Calculated properties

Mg₂CdZnSO₃ (Pm) by DFT (PBEsol) -> B_0 99 GPa
BiSbSeTe₂ (C2/m) by PBE+D3(BJ) -> average volume per atom 30.7 Å³/atom
Sn₂S₃Se (R3̄m) by DFT-LDA -> isotropic shear modulus μ (Hill approximation) 26.99 GPa, Young's modulus (Voigt–Reuss–Hill average) 66.94 GPa, second-order elastic constant C11 79.34 GPa, second-order elastic constant C12 23.79 GPa, second-order elastic constant C13 21.99 GPa, second-order elastic constant C33 93.04 GPa
Be₄CuCd (F4̄3m) by PBE+D3(BJ) (remark: doubtful) -> N(E) within ~0.4 eV of E_F 0.146 states/eV per atom